Computed values

[r2SCAN+U] monoclinic Mg₂₄CrV₅O₃₀ (C2/m): ρ_calc = 3.99 g/cc, signed distance to the hull of all other phases (positive above) = 31 meV per atom
[r2SCAN] tetragonal Ir₉HgAl₈ (P4/nmm): ρ_calc = 14.25 g/cc, signed distance to the hull of all other phases (positive above) = 38 meV per atom, crystal binding energy relative to isolated atoms = 6.06 eV/atom, electronic DOS g(E_F) = 0.19 per eV per atom